First-principles data

Co3PtSi4 (space group R3) by GFN1-xTB (tight binding) -> G_VRH 49.87 GPa, Hill-averaged Young's modulus 134.3 GPa, stiffness matrix element C11 221.9 GPa, stiffness matrix element C12 124.0 GPa, stiffness matrix element C13 110.5 GPa, stiffness matrix element C33 186.6 GPa
indium aluminum nitride (In3AlN4) (space group R3m, no. 160), using the In3GaN4 cell parameters by GFN1-xTB (tight binding) -> G_VRH 32.98 GPa, Hill-averaged Young's modulus 86.96 GPa, stiffness matrix element C11 127.0 GPa, stiffness matrix element C12 59.57 GPa, stiffness matrix element C13 52.83 GPa, stiffness matrix element C33 134.4 GPa
ruthenium platinum palladium silicide (Ru2PtPdSi4) (space group Pm, no. 6) by MACE-MPA-0 (machine-learned potential) -> G_VRH 82.29 GPa, Hill-averaged Young's modulus 213.7 GPa
lead magnesium tin telluride (Pb4MgSnTe6) (space group P-3m1, no. 164), using the Pb4CdSnTe6 cell parameters by MACE-MPA-0 (machine-learned potential) -> G_VRH 20.13 GPa, Hill-averaged Young's modulus 51.32 GPa, stiffness matrix element C11 60.98 GPa, stiffness matrix element C12 22.95 GPa, stiffness matrix element C13 28.69 GPa, stiffness matrix element C33 59.80 GPa